DFT results

cubic SrTiO3 (Pm-3m) with Hf on 3.7% of the Ti sites (6.2×10²⁰ cm⁻³), periodic array of neutral dopants, at the undoped r2SCAN lattice, no spin-orbit coupling
functional: TASK on r2SCAN geometries
remark: not checked against measurements; forms that distort the whole host were lower
shift with doping of the lowest-lying state of the split conduction band minimum (CBM): 0.022 eV
Bloch spectral weight of the lowest-lying level of the split CB edge: 87 %
ΔE of the second-lowest split CBM level (doped minus undoped): 0.226 eV
CB-edge spectral weight in the 2nd-lowest split level: 12 %

2H-MoTe2 (P63/mmc) with Br on 1% of the Te sites (2.6×10²⁰ cm⁻³), bulk layered crystal, periodic array of neutral dopants, at the undoped r2SCAN+rVV10 lattice, site symmetry m, no spin-orbit coupling
functional: r2SCAN on r2SCAN+rVV10 geometries
remark: not checked against measurements; another form is close in energy, and other methods may prefer it
shift of the lowest majority-spin component of the split CBM relative to the undoped CBM: -0.011 eV
spectral weight (lowest level of the split CB edge, majority spin): 82 %
doping-induced conduction band edge shift ΔE_c for the second split level from the bottom (majority spin): 0.084 eV
spectral weight of the second-lowest CBM-derived level (majority spin): 10 %

2H-MoS2 (P63/mmc) with N on 2.08% of the S sites (7.7×10²⁰ cm⁻³), bulk layered crystal, periodic array of neutral dopants, at the undoped r2SCAN+rVV10 lattice, no spin-orbit coupling
functional: r2SCAN on r2SCAN+rVV10 geometries
remark: not checked against measurements
shift with doping of the lowest-lying state of the split conduction band minimum (CBM): 0.043 eV
Bloch spectral weight of the lowest-lying level of the split CB edge: 84 %
ΔE of the second-lowest split CBM level (doped minus undoped): 0.202 eV
CB-edge spectral weight in the 2nd-lowest split level: 9 %

4H-SiC (P63mc) with N on 0.781% of the Si sites (3.8×10²⁰ cm⁻³), periodic array of neutral dopants, site beside 4 C (quasi-cubic), at the undoped r2SCAN lattice, site symmetry m, no spin-orbit coupling
functional: TASK on r2SCAN geometries
remark: not checked against measurements; another form is close in energy, and other methods may prefer it
shift of the lowest majority-spin component of the split CBM relative to the undoped CBM: -0.068 eV
spectral weight (lowest level of the split CB edge, majority spin): 26 %
doping-induced conduction band edge shift ΔE_c for the second split level from the bottom (majority spin): 0.020 eV
spectral weight of the second-lowest CBM-derived level (majority spin): 65 %

AlP (space group F-43m) doped with 3.8×10²⁰ cm⁻³ Te occupying 1.56% of the P sublattice, periodic charge-neutral doping, pristine r2SCAN lattice constants, SOC not included
functional: r²SCAN
remark: not checked against measurements
shift with doping of the lowest-lying state of the split conduction band minimum (CBM): -0.116 eV
Bloch spectral weight of the lowest-lying level of the split CB edge: 33 %
ΔE of the second-lowest split CBM level (doped minus undoped): 0.007 eV
CB-edge spectral weight in the 2nd-lowest split level: 67 %

cubic ZnS (F-43m) with In on 1.56% of the Zn sites (4.0×10²⁰ cm⁻³), periodic array of neutral dopants, at the undoped r2SCAN lattice, no spin-orbit coupling
functional: TASK on r2SCAN geometries
remark: not checked against measurements
doping-induced energy shift of the lowest sublevel of the split minority-spin conduction band minimum: -0.234 eV
spectral weight carried by the lowest level split from the bottom of the conduction band, for minority spin: 51 %
doping-induced energy shift of the second-lowest CBM sublevel, minority spin: 0.161 eV
spectral weight of the second-lowest minority-spin level derived from the conduction-band edge: 48 %

I-doped 2H-MoSe2 (P63/mmc, 6.25% of Se sites substituted, 2.0×10²¹ cm⁻³), ordered uncharged dopants in a bulk layered crystal, r2SCAN+rVV10-optimized lattice of the undoped material, spin-orbit effects ignored
functional: r2SCAN on r2SCAN+rVV10 geometries
remark: not checked against measurements
shift with doping of the lowest-lying state of the split conduction band minimum (CBM): -0.376 eV
Bloch spectral weight of the lowest-lying level of the split CB edge: 31 %
ΔE of the second-lowest split CBM level (doped minus undoped): -0.103 eV
CB-edge spectral weight in the 2nd-lowest split level: 50 %

AlAs (space group F-43m) doped with 3.4×10²⁰ cm⁻³ O occupying 1.56% of the As sublattice, periodic impurity array (q = 0), undoped r2SCAN latt. params., site sym. 3m, w/o SOC
functional: r²SCAN
remark: not checked against measurements
doping-induced energy shift of the lowest sublevel of the split minority-spin conduction band minimum: 0.010 eV
spectral weight carried by the lowest level split from the bottom of the conduction band, for minority spin: 66 %
doping-induced energy shift of the second-lowest CBM sublevel, minority spin: 0.126 eV
spectral weight of the second-lowest minority-spin level derived from the conduction-band edge: 26 %

germanium (space group Fd-3m) substitutionally doped with magnesium to 6.8×10²⁰ atoms/cm³ (1.56 atomic percent), neutral dopants arranged periodically, fixed undoped r2SCAN cell, without spin-orbit interaction, E_c evaluated at L
functional: HSE06 on r2SCAN geometries
remark: not checked against measurements
shift with doping of the lowest-lying state of the split conduction band minimum (CBM): 0.043 eV
Bloch spectral weight of the lowest-lying level of the split CB edge: 73 %
ΔE of the second-lowest split CBM level (doped minus undoped): 0.309 eV
CB-edge spectral weight in the 2nd-lowest split level: 11 %